At the r2SCAN level, a (100) slab of ordered In0.5Al0.5S (#140) (3.9 Å thick) shows an electron affinity of 5.07 eV.
At the vdW-DF-C09 level, the (010) surface of Cs2CaClI3 (Immm) (9.1 Å film) shows an electron affinity of 1.38 eV.
According to HISS, a sheet of HfZrVS6 (P312) (1 layer) (remark: doubtful) has an electron affinity of 5.94 eV.
According to HLE16, a (11-20) slab of KCuTe (#187) (11.0 Å thick) has an electron affinity of 2.60 eV.
At the HSE06 level, a (001) slab of BaAuGa (#198) (6.9 Å thick) shows an electron affinity of 2.73 eV.
According to r2SCAN, a (11-20) slab of SrVZnF6 (#149) (10.8 Å thick) has an electron affinity of 2.50 eV.
At the r2SCAN level, a (001) film of Na2TiO3 (about 8 Å thick) shows an electron affinity of 1.39 eV.
At the LDA level, a (101) slab of Rb2PdI6 (#87) (6.3 Å thick) shows an electron affinity of 5.21 eV.
At the r2SCAN level, a (100) slab of ordered CdS0.2Se0.8 (#119) (4.3 Å thick) shows an electron affinity of 3.71 eV.
At the r2SCAN level, the (100) surface of NaAuSe2 (P21/c) (13.6 Å film) shows an electron affinity of 4.36 eV.
At the LDA level, a (001) slab of Ba2GeO4 (#139) (19.4 Å thick) shows an electron affinity of 1.12 eV.
At the r2SCAN level, a (100) slab of Hf2N2Se (#71) (3.6 Å thick) shows an electron affinity of 3.46 eV.
According to HSE06+D3, a sheet of AlIn2Se3 (P1) (1 layer) has an electron affinity of 3.69 eV.
According to r2SCAN, a (100) slab of rutile GeO2 (#136) (4.4 Å thick) has an electron affinity of 5.77 eV.
At the r2SCAN+rVV10+SOC level, the (010) surface of Mg5CdS6 (C2/m) (16.6 Å film) shows an electron affinity of 3.20 eV.
According to LDA, a (100) slab of Ga5NAs4 (#44) (7.7 Å thick) has an electron affinity of 4.09 eV.
According to LDA, a (110) slab of BaGeAs2 (#122) (7.9 Å thick) (remark: doubtful: the result may owe much to the strain of another method's geometry) has an electron affinity of 3.03 eV.
According to r2SCAN+rVV10, an ultrathin sheet of CoI3 (#148) (1-layer slab) has an electron affinity of 4.60 eV.
At the r2SCAN+D3(BJ) level, an ultrathin sheet of MgAu2F8 (#12) (2L) shows an electron affinity of 6.13 eV.
At the HSE12 level, a (010) slab of KNa2P (#59) (16.0 Å thick) shows an electron affinity of 1.86 eV.
At the SG4 level, a (11-20) slab of Mg2HgZnTe4 (#156) (6.7 Å thick) shows an electron affinity of 3.49 eV.
According to LAK, a (11-20) slab of CdAlAsSe (#160) (6.2 Å thick) has an electron affinity of 4.15 eV.
According to r2SCAN, a (001) slab of Mg3MoN4 (#12) (12.1 Å thick) has an electron affinity of 2.12 eV.
According to HSE06, the (100) surface of RbAgI2 (I-4m2) (6.7 Å film) (remark: doubtful: the cell's symmetry or starting geometry may have kept it from a lower structure) has an electron affinity of 2.26 eV.
At the vdW-DF3-opt1 level, a (100) slab of K2HgGeSe4 (#121) (15.9 Å thick) shows an electron affinity of 4.08 eV.
At the HSE06+D3(BJ) level, an ultrathin sheet of SnPt3S4Se4 (#8) (2L) (remark: doubtful) shows an electron affinity of 4.90 eV.
According to HSE06, a (010) slab of ordered ZnS0.25Se0.75 (#8) (3.9 Å thick) has an electron affinity of 2.99 eV.
According to WC, a (110) slab of CsPdCl3 (#72) (8.3 Å thick) has an electron affinity of 4.20 eV.
According to r2SCAN+D4, a (10-10) slab of CsMgI3 (#194) (14.1 Å thick) has an electron affinity of 1.58 eV.
According to HSE06+D3, an ultrathin sheet of Al2Se5 (#12) (4L) has an electron affinity of 3.67 eV.
At the HSE06 level, sulfur-site selenium (site 4 of 6) in a sheet of Sb3AsS6 (on 1 of 18 sublattice sites) (remark: doubtful: it relaxed to a cell whose proportions differ from the given one's by over 8%) shows an electron affinity of 4.12 eV.
According to HSE12s, a sheet of At (Cmce) (4 layers) has an electron affinity of 4.81 eV.